Co5 Si3 Y1 (No. 176) by r²SCAN => volume 12.5 Å3/atom